Computed values

1. amorphous Al2O3 with 7.2 F per nm², surface Al atom (bonded to F and 3 O, and to C of the adsorbate; 1.4 Å below the adsorbate-free surface's top heavy atom) beside intact adsorbed GaEt3, coverage 0.90 per nm²: r2SCAN ΔSCF on r2SCAN+rVV10 geometries (remark: its lab check passed, but had no case like this; one small patch, and a learned potential made the glass; the surface is metastable, as it has a lower form; a bond of the surface opens) Al 2p3/2 relative binding energy (substrate line set to zero) 0.50 eV, Al 2p3/2 initial-state shift vs. the substrate line 0.64 eV, final-state term of ΔEB(Al 2p3/2) relative to the substrate peak -0.14 eV
2. clean (10-10)-oriented AlN surface, surface Al atom (bonded to 3 N, and to Cl of the adsorbate; level with the adsorbate-free surface's top heavy atom) beside reacted SiHCl3 (split into Cl2HSi (on Al and N) and Cl (on Al)), adsorbed at an areal density of 1.08/nm²: PBEsol ΔSCF on r2SCAN+rVV10 geometries (remark: its lab check passed, but had no case like this; other products may be lower) Al 2p3/2 relative binding energy (substrate line set to zero) 1.15 eV